BEEF-vdW predicts that a CNTaTi(112̄0) slab (R3m, rhombohedral) (t_film = 6.1 Å) (remark: doubtful: it includes the strain energy of another functional's geometry) has a surface energy γ of 3.02 J/m2.
r²SCAN+SOC gives the (11-20) surface of Zr2Se (P63/mmc) (5.2 Å film) (remark: doubtful: it includes the strain energy of another functional's geometry) a surface energy γ of 1.52 J/m2.
PET-OMat-S (machine-learned potential) predicts that a BNbV(001) slab (I4/mmm, tetragonal) (t_film = 13.0 Å) has a surface energy γ of 2.47 J/m2.
r²SCAN+rVV10 gives an AgMg₃Sr₄(110) slab (P4/mmm, tetragonal) (t_film = 11.4 Å) a surface energy γ of 0.61 J/m2.